First-principles data

Task: estimate the DFT-r2SCAN result for LuIrO4 (C2/m, monoclinic).
Answer: formation energy from the elements -2.01 eV atom⁻¹

Q: What does r²SCAN+rVV10 give for Mg2HgCdTe4 (Pmn21, orthorhombic)?
A: The formation energy from the elements is -0.67 eV atom⁻¹.

Experimentally, PbSe (Fm-3m) has a formation enthalpy of -24.6 kcal/mol (298 K).
Task: estimate the r²SCAN+rVV10 result for clausthalite (PbSe).
Answer: formation energy from the elements -0.67 eV atom⁻¹

Q: What does DFT-r2SCAN give for ThNi2Al3 (P6/mmm, hexagonal)?
A: The formation energy from the elements is -0.67 eV atom⁻¹.

Task: estimate the HSE06+D3 result for ZnSn2Sb2 (I41/amd, tetragonal).
Answer: formation energy from the elements -0.02 eV atom⁻¹

Q: What does DFT-r2SCAN give for Ti5Mn2In3 (P4/mmm, tetragonal)?
A: The formation energy from the elements is -0.20 eV atom⁻¹.

Task: estimate the r²SCAN+rVV10 result for Ti3NbAs5 (C2/m, monoclinic).
Answer: formation energy from the elements -0.78 eV atom⁻¹

Task: estimate the r²SCAN+U result for FeGeVO5 (C2/c, monoclinic).
Answer: formation energy from the elements -2.00 eV atom⁻¹